Q: What does RPBE on rescaled r²SCAN geometries give for a free-standing 0.55 nm diameter [10-10] nanowire of Os [P63/mmc] (8 atoms per repeat) (remark: this method missed its lab check on elements' work functions)?
A: The work function Φ is 4.57 eV.

Q: What does optB88-vdW//r²SCAN+rVV10 give for a full inhibitor layer of phenol (bound by phenol → C6H5O* + ½ H2) on bare Mo(110) surface (2.6 molecules per nm² in a 1.54 nm² surface cell) (remark: r2SCAN+rVV10 missed its lab check on layers' densities and losses)?
A: The mean reaction energy, ΔE_rxn, per molecule is -2.97 eV and the ΔE for re-adding the most weakly bound molecule to the layer is -2.60 eV.

Q: What does PBE0-D3(BJ)/SMD//B3LYP-D4 with 12 explicit outer waters give for F⁻ coordination to aqueous [TiF3(H2O)3] forming [TiF4(H2O)2]⁻ with loss of H2O (remark: the same calculation in ωB97M-V/SMD missed its lab check; the method's mean absolute error on like measurements is 2.2 log units)?
A: The log₁₀ K_bind (25 °C) is 1.9.

Task: estimate the CCSD(T)//ωB97X-D3(BJ) result for Fe(OH) → Fe + OH (gas phase) (remark: not checked against measurements; a ground state's spin is unsure).
Answer: bond dissociation energy (BDE) at 0 K 3.47 eV

Q: What does r²SCAN+rVV10 give for Zn/Ti co-doped rocksalt AlN with 16.7% Zn and 16.7% Ti on the cation sites (stress-free, Al32Zn8Ti8N48 SQS supercell, one configuration)?
A: The effective coordination number of Al is 5.9, the mean bond length of aluminum atoms is 2.038 Å, the effective coordination number of Ti is 5.7, the mean bond length of titanium atoms is 2.052 Å, the effective coordination number of Zn is 5.9 and the mean bond length of zinc atoms is 2.133 Å.

Task: estimate the ωB97M-V//ωB97X-D3(BJ) result for rearranged CoI3⁺ → CoI2 + I⁺ (gas phase) (remark: not checked against measurements; unsure, as CCSD(T) disagrees; includes a large, rough spin-orbit shift).
Answer: ΔE_diss(0 K) 2.48 eV

Q: What does HSE06 (relaxed in HSE06) give for O_i defect in amorphous In-Ga-Zn oxide, cation ratio In:Ga:Zn = 2:3:1 (peroxo site, q = 0 geometry: d(O–In) = 2.13 and 2.19 Å, d(O′–Ga) = 2.00 Å, d(O′–Zn) = 2.01 Å) (remark: a learned potential made the glass; not checked against measurements, and a related check on crystals missed; one site in one model)?
A: The E_c − ε(0/-) is 0.11 eV, the E_c − ε(-/2-) is 1.61 eV, the ε(0/2-) − E_v is 1.88 eV, the ε(0/-) − E_v is 2.63 eV and the ε(-/2-) − E_v is 1.13 eV.

Task: estimate the B3LYP-D4/C-PCM result for the first intermediate in the aqueous oxidation of the In-As bond of In(OH)2(H2O)-AsH2 (a cluster model of InAs) by H2O2 (3 further explicit waters, etchant at 1 mol/L, multistep oxidation; at this point: with the bond whole and no new group other than water on the metal after the oxidant has split).
Answer: In–As_LG distance (LG: leaving group) 2.635 Å

Q: What does ωB97X-D3(BJ) give for gaseous SiH2ISiH2I?
A: The molecular dipole moment is 0.00 D.

Task: estimate the r²SCAN+rVV10 result for the reaction Si-C + HCl → Si-Cl + H-C of one molecule with one Si-C bond in Si32C16O48H32 model of organosilicate glass (SiCOH) in which one bridge in four is CH2 (attack at the Si of one SiO2C2 unit, 1.85 Å bond taken as typical, leaving C attached to 2 H and 2 Si at 110°, 110° and 111° to this bond) (remark: the glass is a bond-switching model).
Answer: ΔZPE of the pre-reaction complex (vs. free molecule + bare glass) 0.04 eV, zero-point energy (ZPE) contribution to the transition state energy, referenced to the isolated molecule and the empty glass 0.07 eV and ZPE(products) − ZPE(free reactant molecule) − ZPE(empty glass) 0.16 eV

Q: What does harmonic transition-state theory on RPBE//rev-vdW-DF2 give for SiH2Cl2* → SiH2Cl* + Cl* on Ni/Si-terminated NiSi(111) (remark: the saddle is mainly another motion than the bond's breaking; further bonds break past the saddle)?
A: The log₁₀(k_−1/s⁻¹), reverse step, per site with θ = 1 for each reacting adsorbate, T = 300 °C is -2.6 and the log10 of the reactive sticking coefficient at 300 °C is -10.2.

Q: What does LAK on r²SCAN geometries give for an O atom (of a hydroxyl; neighbours Zn at 1.96 Å (which has 5 O), In at 2.14 Å (5 O); H at 0.987 Å; 0.99 Å from the defect) at interstitial H (charge -1; as a hydroxyl; nearest metals Zn at 2.3 Å, In at 2.6 Å, Zn at 2.9 Å, In at 2.9 Å and Ga at 2.9 Å) in amorphous InGaZnO4 with a low mass density of 5.53 g cm⁻³ (remark: such values missed their lab check; a learned potential made the glass; metals trap two of the electrons, and in HSE06 such forms are almost never as stable as charge +1)?
A: The electric quadrupole coupling constant C_Q of the O-17 nucleus is -5.43 MHz and the electric-field-gradient (EFG) asymmetry η is 0.66.

Q: What does DFT-HSE06 give for interstitial H near the interface of ZrO2/SiO2 on Si(001) (1.0 Å into the Si from interface 1, the upper (001) face of Si against SiO2, bonded to 2 Si at charge +1, bonded to 1 Zr at charge -1) (remark: one site in one model; a metastable level; a lower state of another sort isn't counted; this method missed its lab check)?
A: The vertical CTL (0 → +1) referenced to the Si VBM is 0.85 eV, the Franck-Condon shift in the final state of the 0 → +1 charge transition is 0.25 eV and the mass-weighted distortion ΔQ (+1/0) is 1.6 amu^½ Å.

Task: estimate the PBE0-D3(BJ)//ωB97X-D3(BJ) result for the gas-phase reaction MoOCl4 + B(OH)(OSiH3)2 → MoO(OB(OSiH3)2)Cl3 + HCl (second reactant: a molecular model of boron's hydroxyl; surface modeled: silica) (remark: not checked against measurements).
Answer: reaction enthalpy ΔH_r (298 K) -3.4 kJ/mol

Task: estimate the r²SCAN+rVV10 result for CH3 adsorbed on α-quartz SiO2(0001) with 9.7 × 10¹⁴ geminal silanols per cm² (0.70 intact molecules per nm²).
Answer: shortest nonbonded H···O distance between adsorbate H and surface O 2.64 Å and largest adsorption-induced change in C-H bond length 0.001 Å

Task: estimate the DD-RSH-CAM result for the Cl_Si defect in diamond cubic silicon (remark: unreliable, as a larger cell changes the relaxation energy greatly).
Answer: relaxation energy E_rel (hole capture, initial charge 0) 0.21 eV and mean phonon energy E_ph for capture of a hole by the 0 charge state 28 meV

Q: What does ωB97X-D3(BJ) give for gaseous SnH3(NEt2)⁻ (doublet, anion of: (diethylamido)trihydridotin) (remark: the ion is at best metastable)?
A: The maximum integrated Hirshfeld spin density on one terminal H atom directly bound to the central Sn is 0.18 and the Hirshfeld spin population of the diethylamido group is 0.29.

Q: What does DFT-PBEsol give for tetragonal (P42/nmc) HfO2 with Sc on 6.25% of the cation sites and F on 3.12% of the anion sites (stress-free, one quasi-random Hf30Sc2O62F2 cell) (remark: the same calculation in r2SCAN+rVV10 missed its lab check)?
A: The direction-averaged clamped-strain static permittivity is 72.0, the smallest eigenvalue of the static ε_r tensor at zero strain change is 19.0, the intermediate principal low-frequency dielectric constant at constant strain, ionic plus electronic is 67.2 and the largest principal static dielectric constant at fixed strain is 130.0.

Task: estimate the r²SCAN with a full core hole result for an O atom (neighbours Zn at 2.00 Å (which has 4 O), Zn at 2.06 Å (5 O), In at 2.12 Å (6 O), In at 2.36 Å (6 O)) in amorphous InZnO_x (In/Zn = 1/1) (quenched structure 1, no defects, broadening of 1 eV, energy axis shifted so the ZnO peak matches experiment) (remark: not checked against measurements; a learned potential made the glass).
Answer: σ_peak (O K-edge absorption, 1st of 2 peaks) 1.20 Mb and maximum cross-section σ_max of O K-edge absorption peak 2 of 2 0.85 Mb

Task: estimate the transition-state theory on r²SCAN+rVV10 result for the reaction Hf(OtBu)4 → Hf(OtBu)3* + OtBu* (Hf(OtBu)4 = tetrakis(tert-butoxo)hafnium) at a full inhibitor layer of 3-hexyne (bound by hexyne → C6H9* + ½ H2; 2.7 per nm²), less one molecule per cell, on bare Cu(111) (1.48 nm² cell, gas at 10 Pa) (remark: not checked against measurements; the inhibitors move aside, over an unknown barrier; with estimated vibrations).
Answer: log10 of the site-normalized net reaction rate in s⁻¹ at 150 °C, with competing channels neglected -20.0, log10 of the site-normalized net reaction rate in s⁻¹ at 250 °C, with competing channels neglected -17.1 and log10 of the site-normalized net reaction rate in s⁻¹ at 350 °C, with competing channels neglected -15.3

Task: estimate the scalar-relativistic CCSD(T) result for the Cr + Fe system (two neutral atoms in free space) (lowest state found, referenced to the free atoms) (remark: not checked against measurements; less sure, as one determinant describes the pair poorly).
Answer: interaction energy at a separation of 1.1 Å 29.79 eV, interaction energy at a separation of 1.2 Å 15.78 eV, interaction energy at a separation of 1.3 Å 8.246 eV, interaction energy at a separation of 1.4 Å 4.233 eV, interaction energy at a separation of 1.5 Å 2.678 eV and interaction energy at a separation of 1.6 Å 1.343 eV

Task: estimate the B2GP-PLYP-D3(BJ)//ωB97X-D3(BJ) result for gaseous AlMeEt (name: ethyl(methyl)aluminium).
Answer: adiabatic ionization energy 6.05 eV

Task: estimate the rev-vdW-DF2 result for CH3CH(CH2)CH3(ads) on RhAl(110), mixed Al–Rh termination (slab area 1.01 × 10⁻¹⁴ cm² per cell).
Answer: work function for an areal density of 1.0 adsorbates per nm² 4.66 eV, mean atoms-in-molecules (Bader) net charge per adsorbate at 1.0 per square nanometre -0.20 e, work function for an areal density of 3.0 adsorbates per nm² 4.27 eV, mean atoms-in-molecules (Bader) net charge per adsorbate at 3.0 per square nanometre -0.23 e, work function for an areal density of 4.0 adsorbates per nm² 4.26 eV and mean atoms-in-molecules (Bader) net charge per adsorbate at 4.0 per square nanometre -0.22 e

Q: What does PBE0-D3(BJ)//ωB97X-D3(BJ) give for gaseous TiMe3 (name: trimethyltitanium) (remark: not checked against measurements; a ground state's spin is unsure)?
A: The adiabatic electron affinity E_ea is 0.47 eV and the first VDE of the corresponding monoanion is 0.80 eV.